formula	system	method	remark	apparent activation energy relative to the gas-phase reactant [eV]
decomposition of surface-bound MoCl₅ to surface-bound MoCl₄ and Cl on Mo(110) with 5.3 coadsorbed H atoms per nm²	in-plane cell area 1.12 nm²	r²SCAN+rVV10//rev-vdW-DF2	the same calculation in rev-vdW-DF2 missed its lab check on clean surfaces' barriers; further bonds break past the saddle	-6.91
reaction Rh(EtCp)(chd)* → Rh(EtCp)* + chd* on Rh(111)	chd: 1,3-cyclohexadiene	RPBE//rev-vdW-DF2	a much lower path may exist; DFT didn't follow the whole path	3.33
reaction Ru(cymene)(chd)* → Ru(chd)* + cymene* on Ru(0001) precovered with 10.1 H per nm²	1.59 nm² cell, chd: 1,3-cyclohexadiene, cymene: p-cymene	optB88-vdW//rev-vdW-DF2	the same calculation in rev-vdW-DF2 missed its lab check on clean surfaces' barriers; the search may have missed a lower arrangement of the layer; the path may rise further; any barrier to entering the layer is left out; only an estimate, as no saddle converged	-0.45
AlClI₂* dissociation to AlClI* + I* on the CoAl(110) surface exposing both Al and Co	-	RPBE//rev-vdW-DF2	-	-2.00
reaction HI* → H* + I* on Al-terminated θ-CuAl2(001) precovered with 13.7 O per nm²	in-plane cell area 1.46 nm²	optB88-vdW//rev-vdW-DF2	the same calculation in rev-vdW-DF2 missed its lab check on clean surfaces' barriers; the layer has a lower arrangement that the search missed; the barrier may be far too high, as the path may not begin at the reactant's lowest pose; the saddle has no imaginary mode on a rigid slab; the surface itself rearranges; counts from the reactant's rearranged layer; the top may be too high, as its layer is in a higher form than the reactant's; may include a further rebuilding of the surface; the saddle is mainly another motion than the bond's breaking	1.22
the reaction N2H4* → 2 NH2* on Ir(111) precovered with 7.8 NH per nm²	1.03 nm² cell	r²SCAN+rVV10//rev-vdW-DF2	the same calculation in rev-vdW-DF2 missed its lab check on clean surfaces' barriers; the barrier may be too high, as the path starts above the reactants' lowest state; the layer rearranges into a higher form than its reference, and a lower one may exist; any barrier to entering the layer is left out	-0.47
the reaction MoO2Br2* → MoO2Br* + Br* on Si-terminated tetragonal MoSi2(112) precovered with 12.1 O per nm²	1.24 nm² cell	optB88-vdW//rev-vdW-DF2	the same calculation in rev-vdW-DF2 missed its lab check on clean surfaces' barriers; the layer has a lower arrangement that the search missed; the surface itself rearranges; the layer rearranges into a higher form than its reference, and a lower one may exist; may include a further rebuilding of the surface	0.31
dissociation of Al(acac)Cl₂* into Al(acac)Cl* and Cl* on Al/Ni-terminated NiAl(110)	acac: acetylacetonate	RPBE//rev-vdW-DF2	the top lies below the separated reactants or products	0.41
SiCl₄* dissociation into SiCl₃* and Cl* on the Si-terminated C49-TiSi₂(021) surface (a < c < b)	-	RPBE//rev-vdW-DF2	DFT didn't follow the whole path	1.18